Computed values

| compound | space group | theory | result |
|---|---|---|---|
| ScRb<sub>3</sub>O<sub>3</sub> | C2/m | DFT (r2SCAN) | m<sub>e</sub>* (12° from [101]) 0.48 m0; m<sub>e</sub>* (16° from [10−1]) 0.51 m0; effective mass of electrons along the crystallographic b axis 0.57 m0 |
| C<sub>6</sub>H<sub>3</sub>N<sub>3</sub>O<sub>9</sub> | P2<sub>1</sub> | r2SCAN+rVV10 | electron effective mass at 17° from the normal to the bc plane 6.3 m0; effective mass of electrons along the crystallographic b axis 7.9 m0; effective mass m<sub>n</sub>* for electrons 17° away from the c axis 21 m0 |
| C<sub>6</sub>H<sub>18</sub>FeHgN<sub>4</sub>Sb<sub>2</sub>Se<sub>5</sub> | P-1 | r2SCAN+rVV10 | m<sub>e</sub>* (15° from [1−10]) 22 m0 |
| La<sub>3</sub>TlRb<sub>4</sub>O<sub>8</sub> | R-3m | DFT (r2SCAN) | ab-plane effective electron mass 0.36 m0; electron mass parallel to the c-axis 0.59 m0 |